Calculated properties

Q: What does r²SCAN give for a (111)-oriented LaAsO surface (space group No. 11)?
A: The work function Φ is 3.63 eV.

Task: estimate the r²SCAN result for a (112)-oriented Sc3Pd2Au4 surface (space group No. 139).
Answer: work function Φ 3.90 eV

Task: estimate the r²SCAN+rVV10 result for a (210)-oriented In4Se surface (space group No. 87).
Answer: work function Φ 3.96 eV

Q: What does r²SCAN give for the (10-14) surface of Li12Ca2La2Te3 (space group R-3m)?
A: The work function Φ is 2.84 eV.

Task: estimate the r²SCAN result for a (310)-oriented Hf5ON4 surface (space group No. 87).
Answer: work function Φ 2.19 eV

Task: estimate the r²SCAN+rVV10 result for a (221)-oriented Ta2WSb surface (space group No. 131).
Answer: work function Φ 4.15 eV

Task: estimate the r²SCAN result for a (010)-oriented Y5Ge6 surface (space group No. 65).
Answer: work function Φ 2.86 eV

Task: estimate the r²SCAN result for a (110)-oriented Cu3In7 surface (space group No. 229).
Answer: work function Φ 4.08 eV